Within r2SCAN+SOC, ScGe$_2$ (#63) (remark: doubtful: it includes the strain energy of another functional's geometry) is found to have an E$_f$ of -0.59 eV/atom.

Within r2SCAN+SOC, LaAg4Al2 (I4/mmm) (remark: doubtful: it includes the strain energy of another functional's geometry) is found to have an E$_f$ of -0.27 eV/atom.

Pt$_4$Cu$_5$ (#139) was studied in GAM (remark: doubtful: it includes the strain energy of another functional's geometry), where its E$_f$ equals -0.08 eV/atom.

Within DFT-HSE06, Pb4Sn4Se3Te5 (Cm) is found to have an E$_f$ of -0.41 eV/atom.

Mg$_2$CdSc$_6$In$_3$ (#12) was studied in BEEF-vdW, where its E$_f$ equals -0.29 eV/atom.

TiNb$_3$Mo$_4$ (#47) was studied in DFT (LDA) (remark: doubtful: it includes the strain energy of another functional's geometry), where its E$_f$ equals -0.09 eV/atom.

Within DFT (LDA), CaAuAs (#186) (remark: doubtful: it includes the strain energy of another functional's geometry) is found to have an E$_f$ of -0.92 eV/atom.

Within DFT-PBEsol, InSeO₃F (P1̄) is found to have an E$_f$ of -1.47 eV/atom.